* WIr$_2$Rh (space group Cmcm): optB88-vdW (remark: doubtful: it includes the strain energy of another functional's geometry) enthalpy of mixing ΔH$_{mix}$ from the P63/mmc end members WIr$_3$ and WRh$_3$ -1.703 meV/atom